NiZnSi (Imma), on the lattice of NiZnGa
functional: r²SCAN
avg. NN distance r_NN: 2.439 Å
average Si-site bond length (10 nearest neighbors): 2.663 Å

Sr3CaLi2 (P4/mmm)
functional: BEEF-vdW
atomic volume: 42 Å^3/atom

PbSn4S5 (C2/m)
functional: GGA-PBEsol
lowest q = 0 optical phonon frequency ν_opt (minus sign if imaginary): 33.89 cm^-1

TiZr2Se3S3 (P1), lattice parameters set to HfZr2Se3S3 values
functional: HSE06+D3(BJ)
calculated minimum direct band gap: 1.365 eV

BaClBr (Pnma)
functional: MS0
calculated energy gap: 5.7 eV

CsRbMg2P2 (P4mm)
functional: PET-OMAD-S (machine-learned potential)
atomic volume: 27 Å^3/atom

Pt6MgAl (Fm-3m)
functional: PET-OMat-S (machine-learned potential)
remark: without LO-TO splitting
ω_max(Γ): 280 cm^-1

tetragonal caesium superoxide (I4/mmm)
functional: WC
basal-plane ρλ: 21.17 10⁻¹⁶ Ω m²
ρλ along the c-axis: 7.836 10⁻¹⁶ Ω m²